DFT results

We ran r2SCAN+rVV10 on monoclinic Ga3Fe7 (space group C2/m) and found that its net magnetic moment is 1.74 μB/atom.